[r2SCAN] Bi3O3S (space group R-3, no. 148): incompressibility = 30 GPa